Calculated properties

When bis(ethylcyclopentadienyl)ruthenium adsorbed on a full inhibitor layer of bis(dimethylamino)dimethylsilane (bound by SiMe2(NMe2)2 + H* → SiC4H12N* + C2H7N; 1.7 per nm²), less one molecule per cell, on non-crystalline HfO$_2$ with 6.7 surface OH groups per square nanometer (1.19 nm² supercell) is calculated with r2SCAN+rVV10 (remark: one patch of a glass that a learned potential made), the q$_{Bader}$ of the adsorbed molecule is 0.01 e.